Simulation summary

r2SCAN+rVV10 predicts that the band of the O-H stretch of hydrogen-bonded OH bonded to two Al (one mode per cell) at the reacting site before the step O-H* + SiMe3(NMe2) → O-SiMe3* + HNMe2 on hydroxylated α-Al2O3(0001) surface with 15.3 bridging OH groups per nm² (supercell cross-section 1.4 nm²) (remark: such values missed their lab check in r2SCAN+rVV10) has an ω_harm of 3584 cm^-1 and a vibrational wavenumber in the harmonic approximation with hydrogen exchanged for deuterium of 2609 cm^-1.
r2SCAN+rVV10 gives a gain peak (mostly the rock of CH3 bonded to C) in the infrared difference spectrum (after less before, reacting groups only, field normal to the surface, 20 cm-1 line width) of the step Hf(NEtMe)4 → Hf(NEtMe)3* + NEtMe* on bare α-quartz SiO2(0001), closed by siloxane bridges (supercell cross-section 1.4 nm²) (remark: such values missed their lab check in r2SCAN+rVV10; the product may have lower forms) an ω_harm of 1069 cm^-1.
rev-vdW-DF2 predicts that the band of the bend of OH bonded to two Hf (the 2nd highest in wavenumber of 3 such; one mode per cell) at the reacting site after the step O-H* + MoO2Cl2 → O-MoO2Cl* + HCl on hydroxylated monoclinic HfO2(-111), with 2.3 terminal OH and 2.3 bridging OH per nm² (1.3 nm² cell) (remark: such values missed their lab check in r2SCAN+rVV10; the product may have lower forms) has an ω_harm of 872 cm^-1.
rev-vdW-DF2 gives the band of the scissor of NH2 bonded to Si (4 modes per cell) at the reacting site before the step N-H* + MoO2Cl2 → N-MoO2Cl* + HCl on Si(100)-(2×1) with 0.5 ML NH2 and 0.5 ML H (one of each on every dimer, NH2 all on one side of the row) (supercell cross-section 1.2 nm²) an intensity-weighted average harmonic wavenumber of 1525 cm^-1.
HSE06 at r2SCAN's lattice predicts that N on O's site next to interstitial H in monoclinic ZrO2 (P21/c) (charge 0, at a 3-fold site of O, C1 symmetry, local vibrational mode: the highest of 2, mainly a stretch of N-H) has a harmonic vibrational wavenumber of 3412 cm^-1.
PBEsol at r2SCAN's lattice predicts that the C(Si)–Ge(Si) pair in beta-Si3N4 (No. 176) (charge +1, C1 symmetry, local vibrational mode: the highest of 2) has a harmonic vibrational wavenumber of 1272 cm^-1.
ωB97X-D3(BJ) gives gaseous SiOFBr⁻ (doublet, anion of: bromofluorooxosilicon) a mode 1 harmonic frequency (6 modes sorted low to high) of 181 cm^-1, a mode 2 harmonic frequency (6 modes sorted low to high) of 201 cm^-1, a mode 3 harmonic frequency (6 modes sorted low to high) of 350 cm^-1, a mode 4 harmonic frequency (6 modes sorted low to high) of 377 cm^-1, a mode 5 harmonic frequency (6 modes sorted low to high) of 751 cm^-1 and a mode 6 harmonic frequency (6 modes sorted low to high) of 1148 cm^-1.
PBEsol predicts that the band of the bend of GeH bonded to three Ge (6 modes per cell) at the reacting site before the step O-H* + HfCl4 → O-HfCl3* + HCl on Ge(100)-(2×1), with one OH and one H on each dimer, and every OH on the same side of the row (1.3 nm² cell) has an intensity-weighted average harmonic wavenumber of 519 cm^-1.
PBEsol gives the band of the umbrella of CH3 bonded to Si (mixed with the umbrella of CH3 bonded to Al and Si; 2 modes per cell) at the reacting site after the step SiMe3(NMe2) → SiMe3* + NMe2* on bare AlN(10-10) (supercell cross-section 0.9 nm²) (remark: the product may have lower forms) an intensity-weighted average harmonic wavenumber of 1200 cm^-1.
ωB97X-D3(BJ) gives gaseous YCl3 (name: yttrium trichloride) a mode 1 harmonic frequency (6 modes sorted low to high) of 43 cm^-1, a mode 2 harmonic frequency (6 modes sorted low to high) of 78 cm^-1, a mode 3 harmonic frequency (6 modes sorted low to high) of 80 cm^-1, a mode 4 harmonic frequency (6 modes sorted low to high) of 339 cm^-1, a mode 5 harmonic frequency (6 modes sorted low to high) of 397 cm^-1 and a mode 6 harmonic frequency (6 modes sorted low to high) of 397 cm^-1.
RPBE at r2SCAN's lattice predicts that the H(i)–O(i) pair in zinc-blende Si0.5Ge0.5 (an ordered alloy, charge +1, C1 symmetry, local vibrational mode: the highest of 5 found about its light atoms, mainly a stretch of O-H) (remark: further local modes may be missing) has a harmonic frequency calculated in the 64-atom host supercell with one k-point of 3285 cm^-1.
PBEsol gives the band of the symmetric N-H stretch of NH2 bonded to two Ru (one mode per cell) at the reacting site after the step NH3 → NH2* + H* (NH3 dissociates at a bond to H) on clean Ru(0001) (supercell cross-section 1.0 nm²) (remark: such values missed their lab check in r2SCAN+rVV10; the product may have lower forms) an ω_harm of 3317 cm^-1.
HSE06 at r2SCAN's lattice predicts that the v(Zn)–H(i) pair in wurtzite ZnO (charge -1, Cs symmetry, local vibrational mode: the 2nd highest of 5 found about its light atoms, a bend or wag of H across its bond to O) (remark: further local modes may be missing) has a harmonic vibrational wavenumber of 895 cm^-1.
PBEsol predicts that the band of the Si-H stretch of SiH bonded to three C (one mode per cell) at the reacting site before the step SiH3(g) + H* → SiH4(g) (at a surface Si atom) on H-covered 4H-SiC(0001) (supercell cross-section 1.0 nm²) has an ω_harm of 2104 cm^-1.
ωB97X-D3(BJ) predicts that gaseous W(O)H⁻ (triplet, anion of: hydridooxotungsten) has a mode 1 harmonic frequency (3 modes sorted low to high) of 453 cm^-1, a mode 2 harmonic frequency (3 modes sorted low to high) of 989 cm^-1 and a mode 3 harmonic frequency (3 modes sorted low to high) of 1677 cm^-1.
PBEsol at r2SCAN's lattice gives the C(O)–N(O) pair in beta-Ga2O3 (No. 12) (charge -1, at a 3-fold site of O, C1 but nearly Cs symmetry, local vibrational mode: the 2nd highest of 2, shared by the defect's C and N) (remark: its lab check passed, but had no case like this; may lie within the host's longitudinal optical band) a harmonic vibrational wavenumber of 855 cm^-1.